Calculated properties

DFT (r2SCAN) gives Pd at an interstitial site in D022 TiAl3 a ΔV on adding one Pd atom of 23.2 Å³ and a ΔM_tot of the cell on adding one Pd atom of 0.00 μB.